Calculated properties

Task: estimate the HSE result for P substituting for Ge complexed with P substituting for Si in zinc-blende SiGe (an ordered alloy, charge +1, spin 1/2, about C3v symmetry, nucleus: Ge with 4 Si at 2.40 Å, 5.98 Å from the atom with the most spin, mean of 3 alike).
Answer: ∫(ρ↑ − ρ↓) dV over the atom's Voronoi cell 0.012 electrons, integrated s spin density inside the atomic PAW sphere 0.002 electrons and local p-channel spin population (PAW-sphere projection) 0.004 electrons

Task: estimate the r2SCAN molecular dynamics result for the recoil ejection of OSiF3 from the surface of α-cristobalite SiO2(101) with 4.9 F per nm², then modified (O replaced by 2 F: 3.7 per nm²) (single 13.1 eV recoil event, entire OSiF3 fragment knocked perpendicularly away from the surface, initially held by 1 O–Si bond with its O atom 2.54 Å lower than the highest atom, lateral cell area 1.63 nm², 0 K).
Answer: Δz of OSiF3 at 11.96 fs 0.580 Å, Δz of OSiF3 at 22.94 fs 1.05 Å, Δz of OSiF3 at 37.41 fs 1.57 Å, Δz of OSiF3 at 53.76 fs 2.02 Å, Δz of OSiF3 at 80.18 fs 2.54 Å and Δz of OSiF3 at 106.7 fs 3.01 Å

Q: What does RPBE at r2SCAN's lattice give for interstitial H next to interstitial H in zinc-blende GaP [F-43m] (charge 0, D2d symmetry, local vibrational mode: the highest of 3, mainly a stretch of H-H)?
A: The harmonic wavenumber for a supercell of 64 lattice sites with single-k-point sampling is 4028 cm⁻¹.

Task: estimate the r²SCAN result for an O atom (bonded to 4 In; 3.09 Å from the defect) at an O vacancy (charge +2; the missing O was bonded to 3 In and 1 Zn; nearest metals Zn at 2.2 Å, In at 2.4 Å, In at 2.5 Å, In at 2.6 Å and In at 3.0 Å) in amorphous In-Ga-Zn oxide (In:Ga:Zn = 5:1:3) (remark: not checked against measurements; a learned potential made the glass; without the cell's charged background, about 0.2 eV higher per unit of positive charge; with the core hole its sign may differ).
Answer: O 1s binding energy shift in the initial-state approximation, relative to the O mean in the pristine film 0.31 eV and initial-state O 1s core-level binding energy shift relative to the same atom in the defect-free structure -0.08 eV